Simulation summary

Formula; Symmetry; Case; Theory; Remark; Quadrupole coupling eQVzz/h of ²⁷Al [MHz]; Net spin on the atom (in its Voronoi cell) [electrons]
alpha-Al2O3; -; F–Cl complex (F(O)–Cl(O)), charge -1, spin 1/2, about C1 symmetry, nucleus: Al with 5 O at 1.83 to 2.23 Å, 2.44 Å from the atom with the most spin; r2SCAN on HSE06 geometries; this charge is never the stable one; -15.4; 0.254
wurtzite AlN; P63mc; Hf on Al's site, charge -1, spin 1, about Cs symmetry, nucleus: Al with 4 N at 1.90 to 1.94 Å, 2.9 Å from the atom with the most spin, mean of 2 alike; PBEsol on HSE06 geometries; the ground state is unsure; -3.36; 0.142